DFT results

According to DFT-PBEsol, orthorhombic perovskite strontium hafnate in Pnma has a cell volume per atom of 13.5 Å^3/atom.